Simulation summary

Within PBE, Pb2TiSnO6 (space group Amm2) (remark: without LO-TO splitting) is found to have a highest-frequency Γ mode without LO–TO splitting of 754 cm^-1.
Within revTPSS, ordered Ta0.5Nb0.5N (space group C2) (-2.4% uniaxial deformation along [100]) is found to have a calculated VBM–CBM gap of 0.45 eV.
Pd2Ni2GeSi3 (space group Pm) (+1% (001) biaxial strain) was studied in PBEsol, where its largest Ni–ligand distance in the first coordination shell equals 2.876 Å and its perpendicular strain ε⊥ along the (001) normal equals -1.208 %.
Within HSE06@PBE, a sheet of Mo3S5Te (+1% biaxial strain in its plane) (remark: doubtful) is found to have an electron affinity χ of 3.31 eV.
MgSnO3 (space group R3m) (lattice parameters set to MgGeO3 values) was studied in rev-vdW-DF2, where its average distance from each atom to its closest neighbor equals 1.969 Å and its ⟨d⟩ from the Sn site to its 6 NNs equals 2.086 Å.
Within LDA, SnMgO2 (space group P4/nmm) is found to have a calculated minimum direct energy gap of 1.774 eV.
Within HSE06@PBE, KLiTa2O6 (space group R3m) is found to have a calculated minimum direct energy gap of 4.437 eV.
NaI (space group P63/mmc) was studied in GW (G₀W₀@PBE), where its calculated VBM–CBM gap equals 5.80 eV. In experiments on NaI (Fm-3m), the band gap is 5.8 eV.
Within revPBE, Co3Ni2Si10 (space group Immm) (-3% (100) biaxial strain) (remark: doubtful: the k-mesh, or the interpolation on it, may be too coarse) is found to have a DOS near EF (about ±0.4 eV) of 0.213 states/eV per atom.
Within HSE06@PBE, Pb2ZrHfO6 (space group R3m) (+1.6% uniaxial strain along [0001]) is found to have a calculated minimum direct energy gap of 4.137 eV.
AuCuSn2 (space group P-3m1) (-4.5% uniaxial strain along [1-100]) was studied in PBE, where its average transverse strain equals 1.760 %.
Ti2C (space group R-3m) (-1% biaxial strain in the (10-10) plane) was studied in MACE-MPA-0 (machine-learned potential), where its mean atomic volume equals 13.0 Å³/atom.